Calculated properties

Compound & Case & Theory & Remark & C_Q (e²qQ/h) of ¹⁷O [MHz] \\
\hline
amorphous InGaZnO4 & O atom (bonded to 1 In, 1 Ga and 2 Zn; to 1 In, 2 Ga and 1 Zn without the defect; 2.18 Å from the defect) at an O vacancy holding one H (charge +1; as H on metal; the missing O was bonded to 1 In, 1 Ga and 2 Zn; nearest metals Ga at 1.9 Å, Zn at 2.3 Å, Zn at 2.4 Å, In at 2.5 Å and Zn at 3.2 Å) & LAK on r²SCAN geometries & such values missed their lab check; a learned potential made the glass & 3.12 \\